DFT results

According to HSE06 (CP2K, on relaxed structures), nitrogen diffusion via O-Si⁴⁺-O around site 79 in amorphous SiO$_2$ model A (Si-O-Si bond angles of 137° and 138°) has a reaction energy of the hop of -0.130 eV and a diffusion barrier of 1.77 eV.
At the HSE06 (VASP) level, O$_2$ on Pt(111) precovered with 1/2 ML O shows an O$_2$ dissociation barrier of 2.4 eV, an E$_{ads}$(O$_2$, dissociative) of 0.854 eV and an initial work function before O$_2$ adsorbs of 6.31 eV.
According to PET-MAD (a learned potential), Al migration along Si²⁺–O–Ge (Ge on the Si⁴⁺ site) at the Si(001)/SiO$_2$ interface (model B, across 21, Si–O–Si bond angle 150°) has a reaction energy of the hop of -0.826 eV and a diffusion barrier of 0.547 eV.
At the the mean of r²SCAN and BEEF-vdW level, O/Pd(111) at +1.5% strain shows an oxygen adsorption energy (θ = 1/4 ML) of -1.47 eV, a differential O chemisorption energy (1/4 → 1/2 ML) of -0.755 eV, a ΔE$_{ads}$(O, 1/2 → 1 ML) of 0.443 eV, a work function at 1/4 ML relative to the clean surface of 0.56 eV, an ω$_⊥$ of adsorbed O at θ = 1/4 ML of 427 cm-1 and an energy change on swapping the surface and subsurface layers under oxygen of 0.00 eV per atom.
At the kinetic Monte Carlo on the mean of r²SCAN and BEEF-vdW level, the O adlayer formed by exposing a monolayer of Pt on Ir(111) to 10 langmuir of O$_2$ at 450 K shows an O* coverage of 0.00 ML.
At the r²SCAN (VASP, relaxed) level, Sb_Ge at the a-Ti$_{0.50}$Ge$_{0.50}$/Ge contact (sample 1, plane 1, site 3, neighbours: 2 Ti, 3 Ge) shows a segregation energy relative to the bulk of -0.777 eV, a ΔSBH for electrons of -0.153 eV and a dopant-induced volume change ΔV of 7.36 Å^3.
According to PET-MAD (a learned potential, grain ang: 20, relaxed ang: 14), a Σ5(310) grain boundary in Cu has a specific grain-boundary energy of 0.947 J/m^2 and an excess volume per unit area of 0.303 Å.
At the r2SCAN level, indium replacing silicon at site 1 (surrounded by 1 Ge and 3 Si) in atomic layer 2 of sample 4 of an amorphous Ti$_{0.33}$(Si,Ge)0.67 contact on Si$_{0.5}$Ge$_{0.5}$ shows a dopant-induced volume change ΔV of 8.11 Å^3, a residual energy (dopant removed) of 0.00065 eV and a size of the volume change retained after the dopant is taken out of 0.16 Å^3.